{"formula": "Mg2IrCu3", "sg": "R-3m", "xc": "mBEEF", "volume [Å³ per atom]": 14}